Calculated properties

Formula, Symmetry, Theory, Distance to the next valence band [eV]
CsAtO3, R3m, DFT (r2SCAN), 0.46